First-principles data

compound	system	method	remark	result
Si-Ge bond oxidation in an aqueous medium with HO2⁻ as the oxidant (SiGe represented by a SiH(GeH3)(OH)-GeH3 cluster)	reactants plus 3 explicit H2O, etchant conc. 1 M, multistep oxidative route	B3LYP-D4/C-PCM	this method missed its lab check; ωB97M-V's barriers for Ge and SiGe are far above those from measured etch rates	Gibbs energy change at 25 °C on going from the structure at the foot of the ωB97M-V barrier to the one at its top 48.2 kJ/mol
the aqueous oxidation of the Ge-H bond of GeH2(SiH3)-H (a cluster model of SiGe) by H2O2	3 further explicit waters, etchant at 1 mol/L, one-step oxidation	ωB97M-V/C-PCM//B3LYP-D4	this method missed its lab check	relative Gibbs energy of the pre-reactive complex (25 °C, separated reactants as zero) 35.4 kJ/mol; Gibbs free energy change from the separated reactants to the product complex at 25 °C -331.7 kJ/mol